First-principles data

[unimolecular rate theory on PBE0-D3(BJ)] gaseous CH3CH(CH3)CH3, 10 Pa mixed with 100 Pa of N2 (remark: the same calculation in ωB97M-V missed its lab check on main-group rates; faster routes may be missing): log10 of the upper limit to the total single-step unimolecular decomposition rate in s⁻¹ at 100 °C = -29.6, log10 of the upper limit to the total single-step unimolecular decomposition rate in s⁻¹ at 200 °C = -19.1, log10 of the upper limit to the total single-step unimolecular decomposition rate in s⁻¹ at 300 °C = -12.3, log10 of the upper limit to the total single-step unimolecular decomposition rate in s⁻¹ at 400 °C = -7.5, lower-limit temperature for total one-step unimolecular decomposition at 0.01 s⁻¹ = 575 °C
[r2SCAN+rVV10] polar Pca2_1 Hf0.5Zr0.5O2(111) slab between the (0001) faces of two ruthenium electrodes shorted together, 6 cation planes thick, ordered alloy, hcp Ru strained to fit the film, abrupt single-domain model, polarization counted from cubic fluorite, polarized from bottom to top, with one O vacancy just above cation plane 4 from the bottom (by its place in the cubic fluorite), on a site that is fourfold in the bulk, one per 45 Å², neutral cell (remark: not checked against measurements): distance of the closest zirconium atom from the vacancy site in the optimised geometry = 2.14 Å, distance of the closest oxygen atom from the vacancy site in the optimised geometry = 2.43 Å, distance of the closest hafnium atom from the vacancy site in the optimised geometry = 2.22 Å
[a mean-field microkinetic model on r2SCAN+rVV10//rev-vdW-DF2 (worse than guessing on published processes)] Ru growth on the Ru(10-15) surface by thermal ALD with Ru(acac)3/O2/H2 cycles, doses: 10 Pa for 2 s then 100 Pa for 10 s then 100 Pa for 10 s, with 5 s purges, acac: acetylacetonate (remark: this model missed its lab check; every site acts as a step edge in the model; the precursor already loosens a ligand as it lands; the model has no sink for the precursor's carbon, so any that stays limits growth; self-limited growth; not yet steady): net areal density of Ru atoms added per cycle at 100 °C = 0.19 atoms/nm²
[harmonic transition-state theory on r2SCAN+rVV10//rev-vdW-DF2] CHCHCHCC(ads) → CHCHCC(ads) + CH(ads) on Al3Ta(110) with Al termination (remark: the same calculation in rev-vdW-DF2 missed its lab check on barriers): log10 kf(200 °C) in s⁻¹ = -4.9, log10 kf(300 °C) in s⁻¹ = -1.8, log10 kf(400 °C) in s⁻¹ = 0.4, log10 of the backward rate constant in site⁻¹ s⁻¹ at 300 °C and unit coverages = 1.9
[HSE06 on r2SCAN geometries] Ir_i in amorphous HfO2, EF − E_VBM = Eg/2 (remark: not checked against measurements; a learned potential made the glass): q of the most stable charge state = 1 e
[rev-vdW-DF2] breakdown of Al(CH3)3* into Al(CH3)2* and CH3* on an Mo(110) surface carrying a preadsorbed Br layer of 5.3 atoms per nm², cell cross-section 1.12 nm^2 (remark: the layer rearranges into a higher form than its reference, and a lower one may exist): breaking Al-C bond distance at the TS = 3.01 Å, rigid-slab imaginary frequency at the first-order saddle point, given as a positive number = 230 1/cm, q_ads(TS), net Bader charge = -0.15 e, ΔE_ZPE‡ for the forward reaction = -0.02 eV
[PBE0-D3(BJ)//ωB97X-D3(BJ)] the gas-phase dissociative ionization e⁻ + SiF(NMe2) → Si(NMe2) + F⁺ + 2 e⁻ (remark: not checked against measurements): thermochemical threshold at 0 K = 23.54 eV
[LDA on r2SCAN+rVV10 geometries] unsupported 6-cation-layer (011) slab cleaved from ferroelectric o-ZrO2 (Pca21), c as polar axis, positive polar surface functionalized with OH⁻ and negative one with H⁺, areal density 1 per 38 Å² each (remark: not checked against measurements; rough, as the bare film leaves this phase): ΔE per surface charge pair added by H2O uptake, vs. the bare slab (negative if favorable) = -0.787 eV
[DFT-PBEsol] elemental rhodium (Rh) in Fm-3m, No. 225, C atoms dispersed at random in the lattice interstices, defect-to-lattice-site ratio 2.9:100: mass density = 12.5 g/cm3, ΔV/V0 vs. the defect-free crystal with equal site count (uncertainty ≥ 0.5 percentage points) = 1.8 %
[r2SCAN with half a core hole] non-crystalline Ga2O3, O atom (neighbours Ga at 1.83 Å (which has 5 O), Ga at 1.83 Å (5 O), Ga at 1.95 Å (5 O)), non-defective cell, melt-quench realization 1, spectrum broadened by 1 eV, photon energies calibrated using the experimental ZnO peak (remark: not checked against measurements; a learned potential made the glass): O K-edge absorption intensity at the top of peak 1 of 4 (as a cross section) = 1.12 Mb, O K-edge XAS peak cross-section (peak 2 of 4) = 1.02 Mb, O K-edge XANES peak cross-section (peak 3 of 4) = 0.93 Mb, σ_peak (O K-edge, peak 4 of 4) = 0.64 Mb
[HSE06+rVV10 on r2SCAN+rVV10 geometries] isolated Re atom on defective free-standing ML 1H-MoS2 (one V_S, upper S sublayer) (remark: the same calculation in r2SCAN+rVV10 missed its lab check): energy difference between the penetration transition state and an adatom on the pristine sheet, positive if the transition state is higher = 0.09 eV
[transition-state theory with Eckart tunneling on ωB97M-V//ωB97X-D3(BJ)] homogeneous gas reaction in which NbBr5 and Al(CH3)3 swap ligands to yield Nb(CH3)Br4 and Al(CH3)2Br (remark: not checked against measurements; one step's saddle wasn't found in DFT; overstated, as the saddle lies below the reactants): decadic logarithm of the reaction rate constant in cm³ per molecule per second at 100 °C in the high-pressure limit = -9.6, decadic logarithm of the reaction rate constant in cm³ per molecule per second at 200 °C in the high-pressure limit = -9.6, decadic logarithm of the reaction rate constant in cm³ per molecule per second at 300 °C in the high-pressure limit = -10.1, decadic logarithm of the reaction rate constant in cm³ per molecule per second at 400 °C in the high-pressure limit = -10.8